{"formula": "orthorhombic barium nickel zirconium sulfide (Ba2NiZrS5)", "sg": "Cmc21, orthorhombic", "xc": "r2SCAN", "mean spins with what they induce (Ni) [μB]": 1.84}
{"formula": "monoclinic SbOBr", "sg": "C2/m, monoclinic", "xc": "r2SCAN+rVV10", "electron density of states mass [m_e]": 0.73, "effective density of conduction states at 300 K [per cm³]": 1.6e+19, "distance to the next conduction band [eV]": 1.06, "hole mass [m_e]": 0.78, "hole density of states mass [m_e]": 1.3, "effective density of valence states at 300 K [per cm³]": 3.6e+19}
{"formula": "triclinic C13H14FNO6", "sg": "P-1, triclinic", "xc": "r2SCAN+rVV10", "mean Bader basin volume (C) [Å³]": 8.5, "mean Bader basin volume (H) [Å³]": 6.4, "mean Bader basin volume (O) [Å³]": 15.8, "mean Bader basin volume (N) [Å³]": 7.4, "mean Bader basin volume (F) [Å³]": 13.7}
{"formula": "hexagonal barium aluminum phosphide (Ba5Al5P)", "sg": "P-6m2, hexagonal", "xc": "r2SCAN", "reflectance (450 nm) [%]": 47, "reflectance (550 nm) [%]": 47, "reflectance (633 nm) [%]": 50, "reflectance (650 nm) [%]": 50}
{"formula": "triclinic barium iron tin fluoride (BaFeSn2F8)", "sg": "P-1, triclinic", "xc": "r2SCAN+U", "formation energy [eV per atom]": -2.83}
{"formula": "cubic scandium rhodium oxide (Sc2Rh2O7)", "sg": "Fd-3m, cubic", "xc": "r2SCAN", "interband ε2 (3 eV)": 1.9, "interband ε2 (5 eV)": 8.0}
{"formula": "C20H16N14Ni", "sg": "P-1", "xc": "r2SCAN+rVV10", "mean Bader basin volume (Ni) [Å³]": 8.8, "mean Bader basin volume (C) [Å³]": 10.0, "mean Bader basin volume (N) [Å³]": 15.4, "mean Bader basin volume (H) [Å³]": 5.7}
{"formula": "FeSbTe", "sg": "P21/c", "xc": "r2SCAN", "nearest neighbours (Fe–Sb) [Å]": 2.49, "nearest neighbours (Fe–Te) [Å]": 2.60}
{"formula": "monoclinic potassium bismuth plutonium oxide (K3BiPu2O9)", "sg": "C2, monoclinic", "xc": "r2SCAN+U", "energy above hull [meV/atom]": 38, "density [g/cm³]": 6.49}
{"formula": "BaLaPd4In2", "sg": "P-6m2", "xc": "r2SCAN", "remark": "metallic, and in good metals electrons carry most of the heat", "bulk over shear modulus": 2.48, "longitudinal sound speed [km/s]": 3.48, "transverse sound speed [km/s]": 1.78, "mean sound speed [km/s]": 1.99, "Debye temperature [K]": 206, "minimum lattice thermal conductivity [W/(m K)]": 0.47}
{"formula": "monoclinic RbCuAsCl6", "sg": "C2, monoclinic", "xc": "r2SCAN+rVV10", "calculated least direct gap [eV]": 0.95}
{"formula": "tetragonal barium rhodium copper antimonide (BaRhCuSb2)", "sg": "P4/nmm, tetragonal", "xc": "r2SCAN", "field gradient Vzz (Cu) [×10²¹ V/m²]": 0.19, "field gradient's asymmetry (Cu)": 0.00, "quadrupole coupling size (Cu) [MHz]": 1.01, "highest NQR line (Cu) [MHz]": 0.506}
{"formula": "RbKFe4S6", "sg": "Amm2", "xc": "HSE06", "calculated least direct gap [eV]": 2.50}
{"formula": "La2Ni4ZnAs3", "sg": "P-4m2", "xc": "r2SCAN", "remark": "metallic, and in good metals electrons carry most of the heat", "bulk over shear modulus": 2.31, "longitudinal sound speed [km/s]": 4.95, "transverse sound speed [km/s]": 2.59, "mean sound speed [km/s]": 2.90, "Debye temperature [K]": 337, "minimum lattice thermal conductivity [W/(m K)]": 0.86}
{"formula": "tetragonal intermetallic MgHfAuIn", "sg": "P4mm, tetragonal", "xc": "r2SCAN", "states at the Fermi level per eV per atom of its element (Hf 5d)": 1.05, "states at the Fermi level per eV per atom of its element (Au 5d)": 0.11, "states at the Fermi level per eV per atom of its element (In 5s)": 0.091, "states at the Fermi level per eV per atom of its element (In 5p)": 0.25}
{"formula": "triclinic intermetallic Re4Al11", "sg": "P-1, triclinic", "xc": "r2SCAN", "plasma frequency [eV]": 1.70, "rms Fermi velocity [×10⁵ m/s]": 2.45, "resistivity times mean free path [×10⁻¹⁶ Ω m²]": 44.7, "lowest plasma frequency [eV]": 1.23, "highest plasma frequency [eV]": 1.92, "resistivity times mean free path along best axis [×10⁻¹⁶ Ω m²]": 36.3}
{"formula": "orthorhombic sodium gallium chloride (NaGaCl4)", "sg": "P212121, orthorhombic", "xc": "r2SCAN+rVV10", "electron mass (along a) [m_e]": 0.56, "electron mass (along b) [m_e]": 0.58, "electron mass (along c) [m_e]": 0.62}
{"formula": "orthorhombic PbCN2", "sg": "Pnma, orthorhombic", "xc": "r2SCAN + spin-orbit coupling", "r2SCAN gap with the coupling [eV]": 1.88}
{"formula": "orthorhombic intermetallic Y2FeIrAl4", "sg": "Amm2, orthorhombic", "xc": "r2SCAN", "volume [Å³ per atom]": 18.7}
{"formula": "hexagonal intermetallic YRh2Ga3", "sg": "P6/mmm, hexagonal", "xc": "r2SCAN", "unscreened plasma energy of free electrons [eV]": 4.46, "least unscreened plasma energy over polarisations [eV]": 3.60, "lowest plasmon [eV]": 15.03, "plasmonic quality −ε1/ε2 at 633 nm": 0.13, "sunlight absorbed by an opaque piece [%]": 41, "daylight through a 10 nm film [%]": 37}
{"formula": "tetragonal Rb2CuCl4·2H2O", "sg": "P42/mnm, tetragonal", "xc": "r2SCAN+U", "field gradient Vzz (H) [×10²¹ V/m²]": 3.42, "field gradient's asymmetry (H)": 0.15, "quadrupole coupling size (H) [MHz]": 0.236, "highest NQR line (H) [MHz]": 0.186}
{"formula": "rhombohedral MnAl2Sb2(PO4)6", "sg": "R-3, rhombohedral", "xc": "r2SCAN+U", "electron mass (in the ab plane) [m_e]": 1.1, "electron mass (along c) [m_e]": 1.1}
{"formula": "tetragonal intermetallic Zr3Rh2Pd", "sg": "P4/mmm, tetragonal", "xc": "r2SCAN", "remark": "metallic, and in good metals electrons carry most of the heat", "bulk over shear modulus": 7.24, "longitudinal sound speed [km/s]": 4.65, "transverse sound speed [km/s]": 1.59, "mean sound speed [km/s]": 1.80, "Debye temperature [K]": 205, "minimum lattice thermal conductivity [W/(m K)]": 0.63}
{"formula": "SrPt2SnSb", "sg": "P4/nmm", "xc": "r2SCAN", "volume [Å³ per atom]": 23.1}